BaCu<sub>2</sub>PdO<sub>4</sub> (barium copper palladium oxide) (space group Ama2, No. 40) by DFT-PBEsol (remark: doubtful: the cell and its end members may not have kept one structure) → energy of mixing ΔE<sub>mix</sub> (reference states: BaCu<sub>3</sub>O<sub>4</sub> and BaPd<sub>3</sub>O<sub>4</sub>, both in space group Pm-3n) -13.15 meV/atom